Computed values

r2SCAN ΔSCF on r2SCAN+rVV10 geometries run on fluorinated ZnO(10-10) surface of wurtzite, 11.9 F per nm², surface Zn atom (bonded to O and F, and to C of the adsorbate; 0.1 Å below the adsorbate-free surface's top heavy atom) beside reacted InMe3 (split into C2H6In (on F and O) and CH3 (on Zn)), surface coverage 0.75 nm⁻² (remark: its lab check passed, but had no case like this; the surface is metastable, as it has a lower form; its calibration, in a metal, may not carry over; other products may be lower) finished: Zn 2p3/2 binding energy (referenced to the vacuum level of the adsorbate-free surface, calibrated to one measured line) = 1028.54 eV